Computed values

| Formula | Symmetry | System | Method | Remark | ΔE_sub [eV] |
|---|---|---|---|---|---|
| orthorhombic AgMg2F5 | Cmcm, no. 63 | O substituting for F (O_{F}) (site 3 of 3), 1 out of 30 | DFT (LDA) | doubtful: it includes the strain energy of another functional's geometry | 2.65 |
| orthorhombic NiHfP | Pnma, no. 62 | Nb substituting for Hf (Nb_{Hf}), 1 out of 8 | optB88-vdW | doubtful: it includes the strain energy of another functional's geometry | 0.68 |
| cubic InIr2Mg | Fm-3m, no. 225 | Cd substituting for Mg (Cd_{Mg}), 1 out of 8 | DFT-r2SCAN | - | 1.31 |
| trigonal Al3NiY3Ge2 | P31m, no. 157 | Si substituting for Ge (Si_{Ge}), 1 out of 6 | PET-OMat-S (machine-learned potential) | - | 0.14 |